RuAl (Pm3̄m), chromium on the ruthenium site (Cr_{Ru}) / PBEsol / μ_Cr of the defect atom (local, > 0 if aligned with the cell moment): 2.58 Bohr magnetons